| Compound | Space group | Case | Theory | Remark | Result |
|---|---|---|---|---|---|
| orthorhombic GeSiW | F222 | - | DFT-r2SCAN | - | density 11.08 g/cc; mean nearest-neighbour distance 2.625 Å; a-axis lattice constant 4.661 Å; unit-cell parameter b 8.102 Å; unit-cell parameter c 9.038 Å; ⟨d_NN⟩ (W site, 10-fold coordination) 2.672 Å |
| orthorhombic IrTiZr | Imma | - | revTPSS | doubtful: it includes the strain energy of another functional's geometry | formation energy per atom -0.8 eV atom⁻¹ |
| tetragonal AgAl2CoLa | P4/mmm | at the lattice parameters of MgLaCoAl2 | DFT (LDA) | - | net magnetization 0.0 μB per atom |
| SrCaSc4O8 | F-43m | +1.5% biaxial strain in the (110) plane | DFT-HSE06 | - | theoretical min. direct gap 5.677 eV; strain energy per atom 4.535 meV atom⁻¹; mean in-plane stress (negative in compression) 3.538 GPa |
| Nb2TiAlC2 | P63mc | - | DFT-r2SCAN | - | density 5.937 g/cc; mean nearest-neighbour distance 2.268 Å; a-axis lattice constant 3.125 Å; unit-cell parameter c 18.83 Å; ⟨d_NN⟩ (Ti site, 3-fold coordination) 2.105 Å |
| Hf2Nb2CN2 | Imm2 | - | PET-OMat-S (machine-learned potential) | - | V/N 13 Å³ per atom |
| trigonal CaINSr | P-3m1 | (0001) biaxial strain, ε = -0.5% | DFT-PBEsol | - | lowest Γ-point phonon frequency excluding acoustic modes (imaginary reported as negative) 49.01 cm⁻¹; ε_∞ (isotropic average) 5.825; static refractive index n(0) averaged over directions 2.414; birefringence Δn (n_e − n_o) 0.012 |
| orthorhombic C3Si | Pmma | - | DFT-PBEsol | - | formation energy per atom 0.4 eV atom⁻¹ |
| rhombohedral CdMg3STe3 | R3m | - | r2SCAN+D3(BJ)-ATM | doubtful | orientationally averaged effective hole mass (harmonic average) 0.437 m_0 |
| monoclinic Br3Te | Cm | under an applied pressure of 2 GPa | rVV10 | without LO-TO splitting | top zone-centre optical mode 213 cm⁻¹ |
| tetragonal CdIn2Mg2Zn | P-4m2 | - | DFT-r2SCAN | - | density 5.426 g/cc; mean nearest-neighbour distance 2.785 Å; Zn–neighbour distance averaged over the 8 closest atoms 2.762 Å; Cd–neighbour distance averaged over the 8 closest atoms 2.903 Å |
| tetragonal As2Au2MgZn | P-4m2 | - | HSE12s | - | electronic DOS in a window of about ±0.2 eV centered on the Fermi energy 0.117 states/eV per atom |